Calculations on the (0 1 0) facet of LAMOX [No. 1] with r2SCAN+rVV10 yield a surface energy of 0.65 J/m^2.

With r2SCAN, we obtain for the (1 0 -1) facet of PdAl8Si7O28 [No. 1] (remark: may be polar) a surface energy of 1.17 J/m^2.

Calculations on the (0 0 1) facet of Zn16Si16Sb31As [No. 5] with r2SCAN yield a surface energy of 0.68 J/m^2.

With r2SCAN, we obtain for the (02-21) facet of WMo7 [No. 166] a surface energy of 3.23 J/m^2.

Calculations on the (0001) facet of W3Fe2Si3 [No. 193] with r2SCAN yield a surface energy of 2.11 J/m^2.

With r2SCAN+rVV10, we obtain for the (1 0 1) facet of AgAlSnTe4 [No. 82] a surface energy of 0.47 J/m^2.

With r2SCAN+rVV10, we obtain for the (1 0 0) facet of Ti3Hg3O [No. 227] (remark: perhaps lowered by a distortion) a surface energy of 0.92 J/m^2.

With r2SCAN+U+rVV10, we obtain for the (311) surface of CoGa2O4 [Fd-3m] (remark: may be polar) a surface energy of 1.83 J/m^2.

Calculations on the (1 0 0) facet of Ag8Cd16Ga7AsS32 [No. 8] with r2SCAN yield a surface energy of 0.40 J/m^2.

Calculations on the (10-1) surface of Sc2SeS2 [C2/m] with r2SCAN yield a surface energy of 0.54 J/m^2.

Calculations on the (11-1) surface of ScIn28Ga3O48 [P-1] with r2SCAN yield a surface energy of 1.00 J/m^2.

With r2SCAN, we obtain for the (011) surface of SrGa2O4 [P21] a surface energy of 1.13 J/m^2.

Calculations on the (1 1 -3) facet of Li3Cu8 [No. 2] with r2SCAN yield a surface energy of 1.27 J/m^2.

With r2SCAN, we obtain for the (10-14) facet of Cu4Zn3Ga2 [No. 166] a surface energy of 1.26 J/m^2.

Calculations on the (0 0 1) facet of Ni3PtGe4 [No. 11] (spin-paired calculation) with r2SCAN yield a surface energy of 1.39 J/m^2.

With r2SCAN, we obtain for the (1 1 1) facet of Th2Cu2Sn [No. 127] a surface energy of 1.28 J/m^2.